Computed values

Compound  Space group  Theory  Reflectance (450 nm) [%]  Reflectance (550 nm) [%]  Reflectance (633 nm) [%]  Reflectance (650 nm) [%]
SrAgAlGe<sub>2</sub> (strontium silver aluminum germanide)  #119  r²SCAN  56  48  45  45